Task: estimate the r²SCAN result for Ca2Ag3Ga4Al in P-4m2.
Answer: density of states N(E) averaged over approximately EF ± 0.4 eV 0.400 states/eV per atom

Q: What does GGA-PBEsol give for a neutral As-on-P antisite in In5P4As in I-4 (30-atom cell)?
A: The calculated largest eigenvalue gap in the neighborhood of the Fermi level is 0.333 eV and the calculated occupied-unoccupied gap is 0.333 eV.

Task: estimate the TM result for a neutral B vacancy (site 1 of 2) in MgScCo4B4 in P4/mmm (40-atom cell) (remark: doubtful: the average over energy may be far from the value at the Fermi level itself, and can even change the other way).
Answer: density of states N(E) averaged over approximately EF ± 0.4 eV 0.458 states/eV per atom

Task: estimate the BEEF-vdW result for the (001) surface of ThPo2Br2 in C2/m (13.5 Å film).
Answer: electron affinity χ 5.04 eV